Simulation summary

| Crystal | Symmetry | Functional | 400–700 nm absorption cross section per volume of a sphere in water in the small-particle limit [μm²/μm³] | 700–1350 nm absorption cross section per volume of a sphere in water in the small-particle limit [μm²/μm³] |
|---|---|---|---|---|
| tetragonal SnPt6Nb | P4/mmm | r²SCAN | 8.3 | 3.0 |